{"compound": "CdTl2In2As4Se", "space_group": "R3m", "method": "DFT (r2SCAN)", "remark": "doubtful: it includes the strain energy of another functional's geometry", "mixing energy relative to CdIn4As4Se and CdTl4As4Se in the R3m structure [meV/atom]": 7.081}